MS1 run on Al7As5Sb2 (Imm2) (remark: doubtful: it includes the strain energy of another functional's geometry) finished: formation energy = -0.48 eV/atom
r²SCAN+D3(BJ)-ATM run on NbSSe5Sn2 (Cm, monoclinic) finished: formation energy = -0.60 eV/atom
r²SCAN+rVV10 run on Mg6Rh2Pd (P-3m1) (remark: doubtful: it includes the strain energy of another functional's geometry) finished: formation energy = -0.43 eV/atom
r²SCAN run on CdKLiO2 (C2/m, monoclinic) finished: formation energy = -1.50 eV/atom
r²SCAN+SOC run on Mg14ScY (P4/mmm, tetragonal) finished: formation energy = -0.02 eV/atom
SevenNet-0 (machine-learned potential) run on Al3Co3Cu (R3m, rhombohedral) finished: formation energy = -0.12 eV/atom
SevenNet-0 (machine-learned potential) run on Cu4Ge4Y3 (Immm, orthorhombic) finished: formation energy = -0.66 eV/atom
r²SCAN run on AgCu3Pt6W2 (I4mm, tetragonal) finished: formation energy = -0.19 eV/atom
r²SCAN+D4 run on NaCuF3 (Pnma) finished: formation energy = -2.32 eV/atom
MACE-MPA-0 (machine-learned potential) run on ordered IrAl0.5In0.5O4 (P-1, triclinic) finished: formation energy = -1.48 eV/atom
rVV10 run on CoTaTe5 (Cmcm, orthorhombic), two-dimensional structure, 1 layer finished: formation energy = -0.04 eV/atom
PBEsol run on Mg2O4SnZn (Pm, monoclinic) finished: formation energy = -1.91 eV/atom